First-principles data

Mo₁₄WTa (space group P4/mmm, No. 123) by r²SCAN => lattice parameter a 6.318 Å, unit-cell edge length c 6.319 Å
Hf2FeSi2 (space group C2/m) by r²SCAN => lattice parameter a 9.716 Å, b-axis length 3.879 Å, unit-cell edge length c 9.332 Å
In₂SrP₂ (space group C2/m, No. 12) by r²SCAN => lattice parameter a 7.150 Å, b-axis length 4.129 Å, unit-cell edge length c 9.273 Å, ρ_calc 4.760 g/cm3, mean NN distance 2.727 Å, mean separation ⟨d⟩ between strontium and its 6 closest neighbors 3.082 Å
Hf3TiSe5Te3 (space group P3m1), Cl substituting for Se (site 5 of 5), 5% Cl by r2SCAN+D3(BJ) => lattice parameter a 3.761 Å, unit-cell edge length c 25.68 Å, doped-site bond distance d_avg, averaged over the 3 nearest neighbours 2.684 Å, relative change in volume per atom -0.475 %
zinc-blende GaAs (space group F-43m), Na substituting for Ga, 1 in 16 by r²SCAN => lattice parameter a 5.703 Å, doped-site bond distance d_avg, averaged over the 4 nearest neighbours 2.683 Å, relative change in volume per atom 1.962 %
chalcopyrite cadmium silicon phosphide by PBEsol => lattice parameter a 5.648 Å, unit-cell edge length c 10.49 Å [experiment: a = 5.678, c = 10.423 Å (tetragonal)]
SnNi₅As₂, (001)-oriented film, about 11 Å thick (on the ordered crystal's own axes) by PBEsol => lattice parameter a 3.684 Å, b-axis length 5.159 Å, mean NN distance 2.365 Å, height difference Δz between the highest and lowest atoms 10.14 Å
AuMgF₅ (space group P1̄, No. 2), indium substitutional on magnesium, 1 in 4 by HSE06 => lattice parameter a 3.895 Å, b-axis length 5.186 Å, unit-cell edge length c 5.521 Å, doped-site bond distance d_avg, averaged over the 6 nearest neighbours 2.078 Å, relative change in volume per atom 3.579 %
V₉Se₈ (space group P1, No. 1), bismuth substitutional on selenium (site 2 of 8), 1 in 16 by r²SCAN => lattice parameter a 6.741 Å, b-axis length 6.793 Å, unit-cell edge length c 6.848 Å, doped-site bond distance d_avg, averaged over the 6 nearest neighbours 2.767 Å, relative change in volume per atom 2.032 %
CaRuO3, (001) film, about 8 Å thick by PBEsol (remark: doubtful) => lattice parameter a 5.535 Å, b-axis length 7.590 Å, mean NN distance 1.998 Å, height difference Δz between the highest and lowest atoms 7.053 Å
MnCoLaSr₂O₇ (space group I4mm, No. 107), fluorine substitutional on oxygen (next to 1 Co and 1 Mn), 1 in 28 by PBEsol => lattice parameter a 3.803 Å, unit-cell edge length c 19.83 Å, doped-site bond distance d_avg, averaged over the 2 nearest neighbours 2.046 Å, relative change in volume per atom 0.693 %
AuHfN (space group R3̄m, No. 166) by r²SCAN => lattice parameter a 3.542 Å, unit-cell edge length c 27.03 Å
BaSiP₂O₈ (space group C2/m, No. 12) by HSE06 => lattice parameter a 7.967 Å, b-axis length 4.961 Å, unit-cell edge length c 7.674 Å
InPd₂O₄ (space group C2/c, No. 15), tin substitutional on indium, 1 in 4 by r²SCAN => lattice parameter a 7.969 Å, b-axis length 9.939 Å, unit-cell edge length c 5.638 Å, doped-site bond distance d_avg, averaged over the 8 nearest neighbours 2.264 Å, relative change in volume per atom -0.507 %
NbTiZr₂N₄ (space group P4mm, No. 99) by r²SCAN => lattice parameter a 3.163 Å, unit-cell edge length c 8.937 Å
In₂CdSiAs₄ (space group I4̄2m, No. 121) by r²SCAN => lattice parameter a 6.013 Å, unit-cell edge length c 11.58 Å